CsSrRu4As4 in P4/nmm, (001) surface, another cut by DFT-r2SCAN → γ_surf 0.53 J m-2
CsSbO2 in C2/c, No. 15, Sn substituting for Sb by the study of a defect (r²SCAN+rVV10, against HSE06's band edges) → ΔEf of the defect at midgap under optimal growth conditions for its formation 0.93 eV
Y2MgCu2 in P4/mbm, No. 127 by DFT-r2SCAN → compression modulus 65 GPa
RbMgBi in P4/nmm, No. 129 by r²SCAN+rVV10 → density ρ 5.02 g/cm3, decomposition energy (negative if stable) -148 meV per atom, cohesive energy of the solid 2.35 eV/atom